Computed values

germanium (Ge), complex formed by oxygen in an interstitial position and substitutional sulfur, at the measured lattice, charge +1, spin 1/2, about C1 symmetry, nucleus: Ge with 4 Ge at 2.44 to 2.45 Å, 3.94 Å from the atom with the most spin / DFT-HSE06 (remark: the isotropic part lacks core polarization) / isotropic ⁷³Ge hyperfine coupling a -20.3 MHz / axial ⁷³Ge hyperfine coupling b (A∥ = a + 2b) -1.33 MHz